Formula & Space group & System & Method & Remark & Result \\
\hline
Ba$_{2}$Sn$_{3}$O$_{8}$ & C2/m, no. 12 & (110) facet, 17.1 Å film & r²SCAN & - & E$_{surf}$ 0.9 J m-2 \\
PbS & P6$_{3}$/mmc, no. 194 & (11$\bar{2}$0) facet, 8.1 Å film & WC & doubtful: it includes the strain energy of another functional's geometry & E$_{surf}$ 0.3 J m-2 \\
SrNiSn$_{2}$Ge & I4mm, no. 107 & neutral vacant Ge site, 25-atom cell, from the pure elements & r²SCAN+rVV10 & doubtful: it includes the strain energy of another functional's geometry & energy of formation 1.4 eV \\
Hf$_{5}$Ru$_{4}$In & P4/mmm, no. 123 & - & WC & doubtful: it includes the strain energy of another functional's geometry & formation energy -0.6 eV/atom \\
ordered Hf$_{0.8}$Zr$_{0.2}$S$_{1.6}$Te$_{0.4}$ & P3m1, no. 156 & neutral vacant Te site (next to 3 Zr), 45-atom cell, from the pure elements & r²SCAN & doubtful: it includes the strain energy of another functional's geometry & energy of formation 2.2 eV \\
PtPd4Cu3 & Pmma & neutral Pt vacancy, 32-atom cell & r²SCAN+SOC & - & near-Fermi-level density of states (DOS, window half-width ≈ 0.4 eV) 0.876 states/eV per atom \\
CsCNSe & Pnma & - & SCAN+rVV10 & doubtful & hole effective mass (harmonic mean over directions) 3.139 m₀ \\
RbKAuP & P21/m & Pb substituting for Au, 1 in 8 & r²SCAN & - & computed largest eigenvalue gap in the neighborhood of the Fermi level 0.399 eV; computed E$_{LUMO}$ − E$_{HOMO}$ 0.000 eV \\
ZrPd9Sb2 & P4/mmm & neutral Pd vacancy (site 3 of 4), 24-atom cell & LAK & - & near-Fermi-level density of states (DOS, window half-width ≈ 0.4 eV) 0.469 states/eV per atom \\
ordered Cd$_{0.25}$Zn$_{0.75}$S$_{0.25}$Te$_{0.75}$ & Pm, no. 6 & Te-site I (site 3 of 6), 1 in 12 & PBEsol & - & computed largest eigenvalue gap in the neighborhood of the Fermi level 0.827 eV; computed E$_{LUMO}$ − E$_{HOMO}$ 0.000 eV \\
AgNCO & R$\bar{3}$, no. 148 & Ag-site Fe, 1 in 6 & r²SCAN & - & net spin magnetic moment per cell 3 μ_B; largest local spin magnetic moment μ$_{spin}$ 2.754 μ_B \\
ordered Ni$_{5}$Al$_{0.5}$In$_{2.5}$ & Immm, no. 71 & - & MACE-MPA-0 (machine-learned potential) & - & isotropic aggregate V$_{S}$ 2.253 km/s; Debye characteristic temperature from elastic data 312.9 K \\